Simulation summary

r²SCAN+rVV10 run on amorphous SiO_x network with stoichiometry x = 1.75 (represented by Si40O70), one H2 molecule (remark: not checked against measurements; the glass is a bond-switching model) finished: binding energy at the deepest site in the host (free gas as zero, negative if bound, median across 5 cells) = -0.13 eV, E_sol + ΔZPE (lowest-energy site, free-gas reference, negative if bound, median of 5 cells) = -0.08 eV
scalar-relativistic r²SCAN run on an isolated pair of neutral Sr and Re atoms, lowest electronic state found, spin-unrestricted finished: N↑ − N↓ at 1.4 Å separation = 1, N↑ − N↓ at 1.5 Å separation = 1, N↑ − N↓ at 1.6 Å separation = 1, N↑ − N↓ at 1.8 Å separation = 1, N↑ − N↓ at 2 Å separation = 3, N↑ − N↓ at 2.2 Å separation = 3
optB86b-vdW on r²SCAN geometries run on cubic CoSi2 in Fm-3m, no. 225, vacancy-mediated magnesium diffusion, on the Si sublattice, in a pair with one Si vacancy (remark: not checked against measurements; the host rearranges differently round the pair and the lone vacancy) finished: binding energy of the solute–vacancy pair (positive values mean binding) = 0.23 eV
ωB97M-V/SMD//B3LYP-D4 with 12 explicit outer waters run on the aqueous equilibrium [Cu(H2O)6]²⁺ + S2O3²⁻ ⇌ [Cu(S2O3)(H2O)3] + 3 H2O, ligand, in any protonation state: thiosulfate (remark: this method missed its lab check; the method's mean absolute error on like measurements is 1.8 log units) finished: log10 K_assoc at T = 25 °C = 8.3, standard Gibbs energy of reaction (Δ_rG°) at 25 °C = -47.3 kJ mol⁻¹
transition-state theory on rev-vdW-DF2//r²SCAN+rVV10 run on (0001)-oriented Ru with a (2×2) superstructure of hcp-bound O (one O per four surface Ru atoms), reaction RuO4 → RuO3* + O*, 10 Pa gas pressure, 1.01 nm² cell (remark: this method missed its lab check on sticking probabilities; a lower, reacted state exists; its electronic state is in doubt; the product can fall back, so it assumes a further step that takes 1 s) finished: log₁₀ of the net reaction rate per surface site (s⁻¹) at 150 °C, side reactions ignored = -1.8, log₁₀ of the net reaction rate per surface site (s⁻¹) at 250 °C, side reactions ignored = -1.4, log₁₀ of the net reaction rate per surface site (s⁻¹) at 350 °C, side reactions ignored = -1.2, log₁₀ of the net reaction rate per surface site (s⁻¹) at 450 °C, side reactions ignored = -1.0
HSE06 run on 4H-SiC, Mg_C center, 4H, Mg_C(k), q = 0, relaxed to an off-site Mg_i–V_C-like geometry (remark: from a small supercell, whose images affect the defect strongly) finished: on-site IFC of Mg (softest axis) = 15.4 eV/Å², intermediate principal on-site spring constant k_mid of magnesium = 22.3 eV/Å², largest eigenvalue of the on-site force-constant matrix of Mg = 22.4 eV/Å²
LAK on r²SCAN geometries run on InAs (F-43m) with Ge on 3.12% of the As sites (5.6×10²⁰ cm⁻³), periodic array of neutral dopants, at the undoped r2SCAN+rVV10 lattice, no spin-orbit coupling (remark: the same calculation in HSE06 missed its lab check) finished: calculated change in the gap between the host-like VBM and CBM on doping = -0.047 eV
r²SCAN run on interstitial O in amorphous In-Ga-Zn oxide (In:Ga:Zn = 1:3:2), at a site where it rests at charge 0 as a peroxide ion, with O bonded to Ga at 1.89 Å, In at 2.13 Å, and O bonded to Ga at 1.93 Å, In at 2.55 Å (remark: a learned potential made the glass; not checked against measurements, and a related check on crystals missed; a single hole may be bound too weakly; one site in one model) finished: U_eff = -0.58 eV
LC-ωPBE-D3(BJ)/SMD//B3LYP-D4 run on aqueous scission of the silicon–oxygen bond in SiF3-OSi(OH)3 (a molecular model for SiO2) by HF in the presence of H3O⁺, 1 M pre-complexed etchant, +3 explicit H2O, associative route (remark: this method missed its lab check) finished: ΔG(separated reactants → adduct IM3) at 25 °C = 22.3 kJ mol⁻¹, free energy of the Si–O bond-breaking transition state TS4 relative to the isolated reactants at 25 °C = 44.0 kJ mol⁻¹, relative Gibbs energy of the post-reaction complex (25 °C, separated reactants as zero) = 28.3 kJ mol⁻¹
RPBE//r²SCAN+rVV10 run on otherwise clean (11-20)-oriented GaN surface, reaction H2(g) + CH3* → H* + CH4(g) (exchange with a surface group; the molecule's H atom bonds to the surface group's C atom, and the rest of the molecule stays on the surface) at a surface Ga atom, H on an adjacent N, 1.14 nm² surface cell (remark: not checked against measurements; a state may be no true minimum) finished: adsorption energy prior to reaction, negative for binding = 0.11 eV
B2GP-PLYP-D3(BJ)//ωB97X-D3(BJ) run on the gas-phase dissociative electron attachment e⁻ + FeCl2(CO)3 → FeCl2(CO)2⁻ + CO (remark: not checked against measurements; a ground state's spin is unsure; spin-contaminated) finished: thermochemical onset at 0 K = -2.43 eV
HISS run on interstitial H2 in low-density a-InGaZnO4 (5.24 g/cm³), relative to H2 in the gas phase, Fermi level at the CBM, averaged over positions next to voids (remark: a learned potential made the glass; not checked against measurements) finished: E_form (molecular H2, charge 0) = -0.05 eV
HSE06 on r²SCAN geometries run on amorphous 10:1:1 indium-gallium-zinc oxide, O atom (bonded to 3 In at 2.10 to 2.13 Å), sample 1, generated by quenching, no defect introduced (remark: such values missed their lab check; a learned potential made the glass) finished: C_Q (e²qQ/h) of ¹⁷O = 6.38 MHz
r²SCAN run on orthorhombic HfO2 in Pca21, no. 29, interstitial boron (B_i) diffusion, path: the lowest for long-range travel along one line, charge -1 (remark: a rival form or path lies close; not checked against measurements) finished: volume of migration, defined as +∂E_m/∂p = 4.4 Å^3, ∂E_m/∂ε_biax in the (001) plane, tensile strain positive = -14 meV/%, change in migration barrier per unit tensile strain, uniaxial stress along [100] = -15 meV/%
ωB97M-V//ωB97X-D3(BJ) run on gas-phase ion-pair formation e⁻ + ScMe → Sc⁺ + CH3⁻ + e⁻ (remark: not checked against measurements; spin-contaminated) finished: thermochemical onset at 0 K = 8.68 eV
PBEsol ΔSCF on r²SCAN+rVV10 geometries run on In2O3(111) (bixbyite, clean surface), C atom (in C3H9Si; bonded to 3 H and Si; C-Si 1.86 Å; one of 2 alike) of the adsorbed product of the step SiMe3(NMe2) → SiMe3* + NMe2*, surface coverage 0.56 nm⁻² (remark: its lab check passed, but had no case like this; the product may have lower forms) finished: C 1s binding energy (referenced to the vacuum level of the adsorbate-free surface, calibrated to one measured line) = 289.12 eV
PBEsol run on rock-salt MgO with 4 Be for Mg in 16 formula units, one quasi-random cell, (111) film at -2% biaxial strain, space group P1, pseudocubic axes a ≤ b ≤ c (remark: the same calculation in PBEsol on the r2SCAN+rVV10 structure missed its lab check; for one orientation of the dopants) finished: high-frequency dielectric constant along a = 3.19, ion-clamped dielectric constant along b = 3.18, cc component of the high-frequency dielectric tensor ε_∞ = 3.19
rev-vdW-DF2 on r²SCAN+rVV10 geometries run on single Co adatom on suspended graphene with one C vacancy, biaxially stretched by 2% (remark: the same calculation in r2SCAN+rVV10 missed its lab check) finished: E_bind at the most favourable binding site, free-atom reference, positive when bound = 8.14 eV, penetration transition-state energy vs. free atom = -6.21 eV, energy of the lowest-energy site referenced to the adatom on the pristine sheet = -7.02 eV, energy difference between the penetration transition state and an adatom on the pristine sheet, positive if the transition state is higher = -5.09 eV
CCSD(T)//ωB97X-D3(BJ) run on the gas-phase dissociative ionization e⁻ + SiCl2(NEtMe) → SiCl2 + NEtMe⁺ (rearranged) + 2 e⁻ (remark: not checked against measurements) finished: thermochemical onset at 0 K = 7.50 eV
r²SCAN+rVV10 with PBEsol's Born charges and ε∞ run on Sr3Sn2O7 member of the Ruddlesden-Popper homologous series, stress-free, space group Cmc21, the ideal Ruddlesden-Popper cell's axes a ≤ b, single domain at 0 K and fixed strain (remark: not checked against measurements) finished: static dielectric constant ε_0 in the a direction = 17.5, ε_b(0) = 17.5, static permittivity ε_c = 12.5
optB86b-vdW on r²SCAN geometries run on hexagonal Re in P63/mmc, no. 194, neutral V_Re center (remark: not checked against measurements) finished: formation energy E_f = 3.33 eV
transition-state theory on RPBE//r²SCAN+rVV10 run on clean buckled-dimer Ge(100)-p(2×2), reaction MoO2Cl* → MoO2* + Cl* (further dissociation; following MoO2Cl2 → MoO2Cl* + Cl*; the grafted Mo is bonded to three Ge of the surface), 1.28 nm² simulation cell (remark: not checked against measurements; a lower path may exist) finished: common logarithm of the reaction rate constant over the barrier (s⁻¹) at T = 100 °C = -8.2, common logarithm of the reaction rate constant over the barrier (s⁻¹) at T = 200 °C = -3.9, common logarithm of the reaction rate constant over the barrier (s⁻¹) at T = 300 °C = -1.1, common logarithm of the reaction rate constant over the barrier (s⁻¹) at T = 400 °C = 0.9
rev-vdW-DF2 run on interstitial O in the subsurface of Al-terminated θ-CuAl2(001), 1.4 × 10¹⁴ O atoms/cm², most stable position in the 2.15–5 Å depth range finished: wavenumber ν̃ of the lowest of three localised oxygen vibrations in a static lattice = 353 cm-1, second lowest of the three O normal-mode frequencies in a rigid host = 386 cm-1, highest of the three vibrational frequencies of O (host atoms fixed) = 501 cm-1
PBEsol on r²SCAN+rVV10 geometries run on free-standing brookite TiO2 nanosheet with (100) faces and 6 cation layers, Miller indices based on a 9.2 × 5.4 × 5.1 Å unit cell, relaxed in-plane lattice constants, areas taken before relaxation, unpassivated (remark: not checked against measurements; these methods wrongly put other TiO2 phases below rutile) finished: excess energy over the rutile-type (P42/mnm) bulk crystal = 233.1 meV per cation, energy of the bulk counterpart above bulk rutile (P42/mnm) = -41.9 meV per cation
r²SCAN+rVV10 run on single Ru adatom on a free-standing h-BN monolayer containing a divacancy (remark: this method missed its lab check; the saddle is unconfirmed) finished: penetration transition-state energy vs. free atom = -7.31 eV, ΔE_TS for passing through the sheet (ref. bulk Ru) = -0.63 eV, energy difference between the penetration transition state and an adatom on the pristine sheet, positive if the transition state is higher = -6.42 eV
rev-vdW-DF2 run on H transfer to the surface, AlH2(N(CH3)2)* → AlH(N(CH3)2)* + H*, on Al/Sc-terminated Al3Sc(111) (remark: this method puts whole depositions too far uphill) finished: energy of reaction with all species adsorbed separately = -0.14 eV
r²SCAN+rVV10//rev-vdW-DF2 run on RhCl(CO)2 adsorbed on Rh(111) with a precoverage of 7.9 CO nm⁻², periodic surface cell of 1.01 square nanometres (remark: the same calculation in rev-vdW-DF2 missed its lab check on clean surfaces; an adsorbed state may be short-lived; the slab's lower magnetic state isn't used) finished: E_ad (negative = bound) = -2.87 eV, change in adsorption energy relative to the clean surface (positive = weaker binding) = 1.27 eV
rev-vdW-DF2 run on one P atom replacing one Al atom 1.1 Å under the Al-terminated (110) face of Al3Ti finished: signed vertical distance of P above the clean slab's top atoms = -1.03 angstrom, off-center displacement of P = 0.07 angstrom, r(P–nearest Ti) = 2.55 angstrom, r(P–nearest Al) = 2.77 angstrom, Bader charge on P = -1.51 e, largest atomic displacement in the host lattice = 0.17 angstrom
r²SCAN run on amorphous In-Ga-Zn oxide (In:Ga:Zn = 2:1:1), O atom (bonded to 1 In and 2 Ga; 3.70 Å from the defect) at interstitial H (charge +1; as a hydroxyl; nearest metals Zn at 2.3 Å, Zn at 2.3 Å, In at 2.6 Å, Ga at 2.8 Å and In at 3.0 Å) (remark: not checked against measurements; a learned potential made the glass; without the cell's charged background, about 0.2 eV higher per unit of positive charge; with the core hole its sign may differ) finished: ΔE_B(O 1s, initial state) with respect to the pristine-film O average = 0.13 eV, initial-state contribution to the O 1s binding energy shift, referenced to the same atom with no defect present = -0.02 eV
r²SCAN run on amorphous 5:1:6 indium-gallium-zinc oxide, Zn atom (bonded to 4 O; 3.44 Å from the defect) at an O vacancy (charge +2; the missing O was bonded to 2 In and 1 Ga; nearest metals In at 2.2 Å, Ga at 2.5 Å, Zn at 3.2 Å, Zn at 3.3 Å and In at 3.3 Å) (remark: not checked against measurements; a learned potential made the glass; includes a lasting rearrangement of the glass; without the cell's charged background, about 0.2 eV higher per unit of positive charge; with the core hole its sign may differ) finished: ΔE_B(Zn 1s, initial state) with respect to the pristine-film Zn average = 0.18 eV, initial-state contribution to the Zn 1s binding energy shift, referenced to the same atom with no defect present = -0.09 eV
r²SCAN run on cubic Ta in Im-3m, no. 229, free-standing 1.32 nm diameter [100] nanowire, 25 atoms/cell (remark: magnetic here, unlike the bulk, perhaps spuriously; functionals differ widely on its moments) finished: largest atomic moment, m_max = 0.13 Bohr magnetons, algebraically smallest magnetic moment on any atom (largest moment defined as positive) = 0.01 Bohr magnetons, Σμ_i over all atoms in the 25-atom cell = 1.08 Bohr magnetons
B3LYP-D4/C-PCM with 12 explicit outer waters run on [Si(C7H4O3)(OH)3]⁻ anion in water, trigonal bipyramidal, singlet, ligand bound by 1 carboxyl O and 1 phenolic O; ligand, in any protonation state: salicylate finished: mean bond length from Si to the ligand's phenolic O = 1.699 Å, mean Si–O_carboxyl distance = 1.820 angstrom, average Si–O(hydroxide) bond length = 1.696 angstrom, number of hydrogen bonds donated to outer-sphere water molecules = 2, total number of HBs accepted from the outer solvating waters = 5